{"compound": "Mg3CdTe4", "space_group": "P-43m", "system": "vanadium-on-magnesium substitution, alloy with ordered site occupancies, growth conditions best suited to forming the defect, μ_V − μ_V(elemental) = -0.25 eV, μ_Mg − μ_Mg(elemental) = -1.02 eV", "method": "r2SCAN+rVV10 with HSE06 band edges", "remark": "not converged with the cell's size; not checked against measurements", "formation energy with Fermi level at valence band top (charge +2) [eV]": 0.17}
{"compound": "zinc-blende AlAs", "space_group": "F-43m", "system": "O on As's site, net spin 1 μB at charge 0 and 0 μB at charge -1", "method": "HISS", "remark": "this method missed its lab check", "transition level above valence band (0/-1) [eV]": 1.75, "transition level below conduction band (0/-1) [eV]": 0.63}
{"compound": "freestanding Hf0.5Zr0.5O2 membrane with (101) faces and 6 cation layers, derived from the tetragonal P42/nmc polymorph", "system": "indexed on a 3.6 × 3.6 × 5.2 Å cell, Hf and Zr in alternate planes, 1×2 cell, bare, doped with 1 Si for Hf per 90 Å² cell, dopants in the outermost cation layer at the face with the lower vacuum level before doping", "method": "r2SCAN+rVV10", "remark": "not checked against measurements", "mean change on doping in the bond vectors of cation layer 1 (counted from the face with the higher vacuum level before doping) [Å]": 0.02, "mean change on doping in the bond vectors of cation layer 2 (counted from the face with the higher vacuum level before doping) [Å]": 0.02, "mean change on doping in the bond vectors of cation layer 3 (counted from the face with the higher vacuum level before doping) [Å]": 0.03, "mean change on doping in the bond vectors of cation layer 4 (counted from the face with the higher vacuum level before doping) [Å]": 0.07, "mean change on doping in the bond vectors of cation layer 5 (counted from the face with the higher vacuum level before doping) [Å]": 0.15, "mean change on doping in the bond vectors of cation layer 6 (counted from the face with the higher vacuum level before doping) [Å]": 0.31}
{"compound": "HfZrO4 (HZO)", "space_group": "Cmmm", "system": "cerium-on-hafnium substitution", "method": "DD-RSH-CAM", "remark": "this charge state isn't settled", "distance from the Ce atom to its nearest neighbour, O (charge +2) [Å]": 2.09, "displacement of the Ce atom from the lattice site (charge +2) [Å]": 0.51, "distance from the Ce atom to its nearest neighbour, O (charge +1) [Å]": 2.12, "displacement of the Ce atom from the lattice site (charge +1) [Å]": 0.20, "distance from the Ce atom to its nearest neighbour, O (charge 0) [Å]": 2.20, "displacement of the Ce atom from the lattice site (charge 0) [Å]": 0.00}
{"compound": "surface reaction CH3OH_ads → CH3O_ads + H_ads on Mo(110) with 8.9 × 10¹⁴ cm⁻² of preadsorbed Cl", "system": "simulation cell of 1.12 nm² in the surface plane", "method": "RPBE//rev-vdW-DF2", "energy of the transition state relative to the gas-phase reactant [eV]": 1.69}
{"compound": "Si3H8(a) → SiH3SiH2SiH2(a) + H(a) on Si-terminated t-WSi2(112) predosed to a coverage of 12.9 O atoms/nm²", "system": "simulation cell of 1.24 nm² in the surface plane", "method": "harmonic transition-state theory on RPBE//rev-vdW-DF2", "remark": "the surface itself rearranges; it may split as it lands; may include a further rebuilding of the surface; the reactant is unbound in this method, so this means little", "log10 of the forward rate constant in s⁻¹ (200 °C)": -1.4, "log10 of the forward rate constant in s⁻¹ (300 °C)": 1.1, "log10 of the forward rate constant in s⁻¹ (400 °C)": 2.8}
{"compound": "α-cristobalite SiO2(101) with 4.9 single silanols per nm²", "system": "band of the O-C stretch of CH3 bonded to O (the 2nd highest in wavenumber of 3 such; one mode per cell) at the reacting site before the step O-Hf(OMe)3* → O-HfH(OMe)2* + H2C=O (earlier: Hf(OMe)4 monomer binds at O-H and loses OMe as MeOH), 1.6 nm² cell", "method": "rev-vdW-DF2", "remark": "not checked against measurements", "infrared intensity (per cell, field normal to the surface) [km/mol]": 31}
{"compound": "a-HfO2-coated a-InGaZnO4", "system": "interstitial O (charge 0; 0.5 Å into the amorphous HfO2 from the interface; nearest its centre are O at 0.0 Å, O at 1.5 Å and Hf at 2.1 Å) in a stack", "method": "PBEsol on HSE06 geometries", "remark": "atoms' shifts narrowly missed their lab check; one small model of the interface", "initial-state O 1s binding-energy shift caused by the defect (one atom 1.5 Å from the defect's centre) [eV]": 2.23, "initial-state Hf 4f binding-energy shift caused by the defect (one atom 2.1 Å from the defect's centre) [eV]": -0.11, "initial-state Zn 2p binding-energy shift caused by the defect (one atom 2.2 Å from the defect's centre) [eV]": -0.23, "initial-state Zn 2p binding-energy shift caused by the defect (one atom 2.5 Å from the defect's centre) [eV]": -0.05, "initial-state O 1s binding-energy shift caused by the defect (one atom 2.7 Å from the defect's centre, the lower in value of 2 sorts there) [eV]": -0.10, "initial-state O 1s binding-energy shift caused by the defect (one atom 2.7 Å from the defect's centre, the higher in value of 2 sorts there) [eV]": -0.04}
{"compound": "bilayer of HfSSe (S-Hf-Se from the bottom) on HfSSe (Se-Hf-S from the bottom) midway between AcB CaB and AcB AbC stacking", "system": "anion positions in capital letters, lowest atomic plane first", "method": "DFT-LDA", "remark": "not checked against measurements", "energy relative to AcB CaB stacking [meV per unit cell]": 10.39, "interlayer spacing between the facing atomic planes [Å]": 2.984}
{"compound": "amorphous gallium-zinc oxide (2:1 Ga:Zn)", "system": "O atom (bonded to 2 Ga and 1 Zn; to 2 Ga and 2 Zn without the defect; 3.46 Å from the defect) at interstitial H (charge -1; as H on metal; nearest metals Ga at 1.5 Å, Ga at 3.3 Å, Zn at 3.3 Å, Ga at 3.3 Å and Ga at 3.4 Å)", "method": "DFT (r2SCAN)", "remark": "such values missed their lab check; a learned potential made the glass; usually not the lowest form at this charge; includes a lasting rearrangement of the glass", "quadrupole coupling C_Q of ¹⁷O [MHz]": 6.37, "field-gradient asymmetry η": 0.53}
{"compound": "the transition state of the gas-phase ligand exchange MoO2Cl2 + In(CH3)3 → MoO2(CH3)Cl + In(CH3)2Cl", "system": "singlet path", "method": "ωB97X-D3(BJ)", "In-Cl distance (forming bond) [Å]": 4.49, "In-Cl Mayer bond order (forming bond)": 0.00}
{"compound": "rutile titanium dioxide", "system": "gold-on-titanium substitution, total spin moment of 0 μB in the -1 charge state and 1 μB in the -2 charge state", "method": "HSE06 + one-dimensional multiphonon theory", "remark": "depends on the cell's size; a lower state was found; from an extrapolated curve; such values missed their lab check badly, and real capture can be far faster", "direct multiphonon capture cross-section at 300 K (electron capture at charge -1) [cm²]": 1.3e-14, "direct multiphonon capture cross-section at 150 K (electron capture at charge -1) [cm²]": 1.8e-14, "direct multiphonon capture cross-section at 450 K (electron capture at charge -1) [cm²]": 1e-14, "direct multiphonon capture coefficient at 300 K (electron capture at charge -1) [cm³/s]": 1.6e-07, "activation energy of the capture cross-section near 300 K (electron capture at charge -1) [eV]": -0.01}
{"compound": "Si vacancy near the SiO2/relaxed Si0.5Ge0.5(001) interface", "system": "8.9 Å from interface 2 on the Si0.5Ge0.5 side, at a site with 2 Ge and 2 Si nearest neighbours", "method": "DFT (r2SCAN)", "remark": "one site in one model; one charge is only metastable; a nearby site is lower; a lower state of another sort isn't counted; the same calculation in HSE06 missed its lab check", "transition level above valence band of Si0.5Ge0.5 (-2/-3) [eV]": 0.80, "transition level above valence band of Si0.5Ge0.5 (-3/-4) [eV]": 0.82}
{"compound": "VSi2 (vanadium disilicide)", "space_group": "P6_222", "system": "C40 structure, uniaxial tension along [0001], all other stress components relaxed", "method": "DFT (r2SCAN)", "remark": "run without spin, though a magnetic state lies lower at the highest stress", "transverse strain (along [2-1-10], at 15% tensile strain) [%]": -1.9, "transverse strain (along [2-1-10], at 17.5% tensile strain) [%]": -2.1, "transverse strain (along [2-1-10], at 20% tensile strain) [%]": -2.4, "transverse strain (along [2-1-10], at 22.5% tensile strain) [%]": -2.6, "transverse strain (along [2-1-10], at 25% tensile strain) [%]": -2.9}
{"compound": "In-Ga-Zn oxide (amorphous, 1:3:6 metal atomic ratio)", "system": "In atom (bonded to 5 O; 3.78 Å from the defect) at interstitial H (charge -1; as a hydroxyl; nearest metals Zn at 2.5 Å, Ga at 2.5 Å, Zn at 2.5 Å, Ga at 2.7 Å and Zn at 3.0 Å)", "method": "LAK on r2SCAN geometries", "remark": "such values missed their lab check, which had only other elements; a learned potential made the glass; metals trap two of the electrons, and in HSE06 such forms are almost never as stable as charge +1; includes a lasting rearrangement of the glass", "quadrupole coupling C_Q of ¹¹⁵In [MHz]": -310}
{"compound": "second transition state in the aqueous cleavage of the Ti-N bond of TiF3-NHTi(OH)3 (a cluster model of the oxidised surface of a nitride of Ti) by H2O2 (keeping its O-O bond)", "system": "3 further explicit waters, etchant at 1 mol/L, a path on which the metal first binds the new group; at this point: H transfer", "method": "B3LYP-D4/C-PCM", "Ti-N distance (bond to the leaving group) [Å]": 2.191, "magnitude of the imaginary frequency [cm-1]": 400}